Simulation summary

[r²SCAN] monoclinic Mg5Ir4Sn (space group C2/m): number of electrons in occupied 5d states per Ir atom = 8.6, mean energy of the filled iridium 5d states measured from the Fermi level = -2.38 eV, number of electrons in occupied 5s states per Sn atom = 1.4, mean energy of the filled tin 5s states measured from the Fermi level = -8.74 eV, number of electrons in occupied 5p states per Sn atom = 3.2, mean energy of the filled tin 5p states measured from the Fermi level = -4.33 eV
[r2SCAN+rVV10] orthorhombic SrLuCuTeSe2 (space group Cmcm): number of electrons in occupied 5d states per Lu atom = 2.0, number of electrons in occupied 4f states per Lu atom = 14, centroid of the occupied Lu 4f PDOS (E_VBM = 0) = -5.32 eV, number of electrons in occupied 3d states per Cu atom = 9.8, centroid of the occupied Cu 3d PDOS (E_VBM = 0) = -2.36 eV, number of electrons in occupied 5s states per Te atom = 1.7
[r²SCAN] tetragonal MgNb2Pt9 (space group P4/mmm): number of electrons in occupied 4d states per Nb atom = 4.0, mean energy of the filled niobium 4d states measured from the Fermi level = -4.32 eV, number of electrons in occupied 5d states per Pt atom = 9.0, mean energy of the filled platinum 5d states measured from the Fermi level = -4.06 eV
[r²SCAN] monoclinic ScPtP (space group P21/m): number of electrons in occupied 3d states per Sc atom = 2.0, mean energy of the filled scandium 3d states measured from the Fermi level = -3.19 eV, number of electrons in occupied 5d states per Pt atom = 8.8, mean energy of the filled platinum 5d states measured from the Fermi level = -4.51 eV, number of electrons in occupied 3p states per P atom = 3.9, mean energy of the filled phosphorus 3p states measured from the Fermi level = -5.10 eV
[r2SCAN+U] cubic CaNpF6 (space group Fm-3m): number of electrons in occupied 6d states per Np atom = 1.1, centroid of the occupied Np 6d PDOS (E_VBM = 0) = -4.21 eV, number of electrons in occupied 5f states per Np atom = 3.6, centroid of the occupied Np 5f PDOS (E_VBM = 0) = -0.78 eV, number of electrons in occupied 2p states per F atom = 5.6, centroid of the occupied F 2p PDOS (E_VBM = 0) = -3.54 eV
[r²SCAN] Na3PaSn2S6 (space group C2/m): number of electrons in occupied 3p states per S atom = 4.7, centroid of the occupied S 3p PDOS (E_VBM = 0) = -2.61 eV
[r²SCAN] Zr3PtGa3 (space group C2/m): number of electrons in occupied 4d states per Zr atom = 3.0, mean energy of the filled zirconium 4d states measured from the Fermi level = -1.85 eV, number of electrons in occupied 5d states per Pt atom = 8.8, mean energy of the filled platinum 5d states measured from the Fermi level = -4.04 eV, number of electrons in occupied 4s states per Ga atom = 1.1, mean energy of the filled gallium 4s states measured from the Fermi level = -6.81 eV
[r²SCAN] rhombohedral BaIrCu2 (space group R-3m): number of electrons in occupied 5p states per Ba atom = 6.0, mean energy of the filled barium 5p states measured from the Fermi level = -13.86 eV, number of electrons in occupied 5d states per Ir atom = 8.5, mean energy of the filled iridium 5d states measured from the Fermi level = -2.16 eV, number of electrons in occupied 3d states per Cu atom = 9.7, mean energy of the filled copper 3d states measured from the Fermi level = -3.13 eV
[r2SCAN+U] CoCrRuO6 (space group P42nm): number of electrons in occupied 2p states per O atom = 4.8, mean energy of the filled oxygen 2p states measured from the Fermi level = -4.13 eV
[r2SCAN+U] monoclinic Ca2ScMoO6 (space group P21/c): number of electrons in occupied 3d states per Sc atom = 1.2, centroid of the occupied Sc 3d PDOS (E_VBM = 0) = -4.24 eV, number of electrons in occupied 4d states per Mo atom = 3.5, centroid of the occupied Mo 4d PDOS (E_VBM = 0) = -5.18 eV, number of electrons in occupied 2p states per O atom = 5.1, centroid of the occupied O 2p PDOS (E_VBM = 0) = -3.74 eV
[r²SCAN] monoclinic MgZr4O9 (space group C2/m): number of electrons in occupied 4d states per Zr atom = 1.7, centroid of the occupied Zr 4d PDOS (E_VBM = 0) = -3.18 eV, number of electrons in occupied 2p states per O atom = 5.0, centroid of the occupied O 2p PDOS (E_VBM = 0) = -2.14 eV
[r²SCAN] orthorhombic Au2In2Bi (space group Cmc21): number of electrons in occupied 5d states per Au atom = 9.6, mean energy of the filled gold 5d states measured from the Fermi level = -5.01 eV, number of electrons in occupied 5s states per In atom = 1.4, mean energy of the filled indium 5s states measured from the Fermi level = -5.10 eV, number of electrons in occupied 5p states per In atom = 1.9, mean energy of the filled indium 5p states measured from the Fermi level = -3.70 eV